First-principles data

When Ba2Ga [I4/mmm] is calculated with r2SCAN+rVV10, the average Bader charge of Ba is 0.83 e and the average Bader charge of Ga is -1.67 e.
When Ca<sub>8</sub>Mg<sub>2</sub>Ag [C2/m] is calculated with r2SCAN, the average Bader charge of Ca is 1.10 e, the average Bader charge of Mg is -2.85 e and the average Bader charge of Ag is -3.10 e.
When Hf<sub>3</sub>NbS<sub>8</sub> [R-3m] is calculated with r2SCAN+rVV10, the average Bader charge of Hf is 2.21 e, the average Bader charge of Nb is 1.94 e and the average Bader charge of S is -1.07 e.
When BiInO4 [P2/c] is calculated with r2SCAN, the average Bader charge of Bi is 2.63 e, the average Bader charge of In is 2.04 e and the average Bader charge of O is -1.17 e.
When Mg₆AlBi [No. 38] is calculated with r2SCAN, the average Bader charge of Al is -2.36 e and the average Bader charge of Bi is -2.30 e.
When TlCu<sub>2</sub>TaS<sub>4</sub> [Ama2] is calculated with r2SCAN, the average Bader charge of Tl is 0.73 e, the average Bader charge of Cu is 0.48 e, the average Bader charge of Ta is 1.92 e and the average Bader charge of S is -0.90 e.
When NiHfCl<sub>6</sub> [P-31c] is calculated with r2SCAN+U+rVV10, the average Bader charge of Ni is 1.18 e, the average Bader charge of Hf is 2.50 e and the average Bader charge of Cl is -0.61 e.
When TlCuPu2Se4 [Cmcm] is calculated with r2SCAN+rVV10, the average Bader charge of Tl is 0.62 e, the average Bader charge of Cu is 0.34 e, the average Bader charge of Pu is 1.70 e and the average Bader charge of Se is -1.09 e.
We ran r2SCAN on Ni<sub>2</sub>Pd<sub>4</sub>Cu<sub>3</sub> [C2/m] and found that its average Bader charge of Ni is 0.18 e, its average Bader charge of Pd is -0.25 e and its average Bader charge of Cu is 0.21 e.
We ran r2SCAN on PdHg<sub>4</sub> [Im-3m] and found that its average Bader charge of Pd is -0.16 e and its average Bader charge of Hg is 0.04 e.
We ran r2SCAN on Mg<sub>2</sub>IrGe [P6<sub>3</sub>/mmc] and found that its average Bader charge of Mg is 1.56 e, its average Bader charge of Ir is -2.88 e and its average Bader charge of Ge is -0.24 e.
We ran r2SCAN+rVV10 on BaSr<sub>2</sub>Ir [Cm] and found that its average Bader charge of Ba is 0.80 e, its average Bader charge of Sr is 0.75 e and its average Bader charge of Ir is -2.30 e.
When VAsTe [Immm] is calculated with r2SCAN, the average Bader charge of V is 1.14 e, the average Bader charge of As is -0.61 e and the average Bader charge of Te is -0.54 e.
We ran r2SCAN on Sc5Fe2Te2 [Cmcm] and found that its average Bader charge of Sc is 1.31 e, its average Bader charge of Fe is -1.73 e and its average Bader charge of Te is -1.55 e.
When CuZnP<sub>2</sub>O<sub>7</sub> [P-1] is calculated with r2SCAN+U, the average Bader charge of Cu is 1.35 e, the average Bader charge of Zn is 1.45 e, the average Bader charge of P is 3.89 e and the average Bader charge of O is -1.51 e.
We ran r2SCAN on BaSi(PO4)2 [R-3m] and found that its average Bader charge of Ba is 1.74 e, its average Bader charge of Si is 3.41 e, its average Bader charge of P is 3.93 e and its average Bader charge of O is -1.63 e.
When Fr<sub>3</sub>Rb<sub>2</sub>AuSb<sub>2</sub> [R-3m] is calculated with r2SCAN+rVV10, the average Bader charge of Fr is 0.67 e, the average Bader charge of Rb is 0.70 e, the average Bader charge of Au is -0.80 e and the average Bader charge of Sb is -1.31 e.
When La2IrGa8 [P4/mmm] is calculated with r2SCAN, the average Bader charge of La is 1.26 e, the average Bader charge of Ir is -1.42 e and the average Bader charge of Ga is -0.14 e.
When Ba<sub>3</sub>Zn<sub>2</sub> [P4/mmm] is calculated with r2SCAN, the average Bader charge of Ba is 0.77 e and the average Bader charge of Zn is -1.15 e.
We ran r2SCAN on Ni<sub>2</sub>Pt<sub>3</sub>Ag [P4/mmm] and found that its average Bader charge of Ni is 0.48 e, its average Bader charge of Pt is -0.39 e and its average Bader charge of Ag is 0.22 e.
When MgAg<sub>6</sub>Sn [P4/mmm] is calculated with r2SCAN, the average Bader charge of Mg is 1.56 e, the average Bader charge of Ag is -0.30 e and the average Bader charge of Sn is 0.26 e.
We ran r2SCAN on Sr2NbO3N [Cmcm] and found that its average Bader charge of Sr is 1.58 e, its average Bader charge of Nb is 2.67 e, its average Bader charge of O is -1.40 e and its average Bader charge of N is -1.63 e.
When C3H3N5O4 [P21/c] is calculated with r2SCAN+rVV10, the average Bader charge of C is 1.06 e, the average Bader charge of H is 0.18 e, the average Bader charge of O is -0.47 e and the average Bader charge of N is -0.37 e.
We ran r2SCAN on Ir2ZnB [P63/mmc] and found that its average Bader charge of Ir is -0.41 e, its average Bader charge of Zn is 0.46 e and its average Bader charge of B is 0.37 e.
When CoRuAl<sub>2</sub> [Fm-3m] is calculated with r2SCAN, the average Bader charge of Co is -1.22 e, the average Bader charge of Ru is -2.85 e and the average Bader charge of Al is 2.04 e.
When Ca3Pd4Sn7 [C2/m] is calculated with r2SCAN, the average Bader charge of Ca is 1.41 e, the average Bader charge of Pd is -0.98 e and the average Bader charge of Sn is -0.04 e.
When ScZrCoRu [F-43m] is calculated with r2SCAN, the average Bader charge of Sc is 1.50 e, the average Bader charge of Zr is 1.42 e, the average Bader charge of Co is -1.02 e and the average Bader charge of Ru is -1.90 e.
We ran r2SCAN on Y<sub>3</sub>PtAgAuIn<sub>3</sub> [P-6] and found that its average Bader charge of Y is 1.72 e, its average Bader charge of Pt is -1.99 e, its average Bader charge of Ag is -0.93 e, its average Bader charge of Au is -1.67 e and its average Bader charge of In is -0.19 e.
We ran r2SCAN on La<sub>2</sub>In<sub>3</sub>Sn<sub>3</sub> [Pmmm] and found that its average Bader charge of La is 1.29 e, its average Bader charge of In is -0.28 e and its average Bader charge of Sn is -0.58 e.
When LaSc<sub>2</sub>O<sub>4</sub> [Fd-3m] is calculated with r2SCAN, the average Bader charge of La is 1.91 e, the average Bader charge of Sc is 1.97 e and the average Bader charge of O is -1.46 e.
We ran r2SCAN on PdAu3Sn4 [P2/c] and found that its average Bader charge of Pd is -0.61 e, its average Bader charge of Au is -0.73 e and its average Bader charge of Sn is 0.70 e.
We ran r2SCAN+rVV10 on C6H8CdN10S2 [P21/c] and found that its average Bader charge of Cd is 1.28 e, its average Bader charge of C is 0.88 e, its average Bader charge of N is -0.94 e, its average Bader charge of H is 0.31 e and its average Bader charge of S is 0.19 e.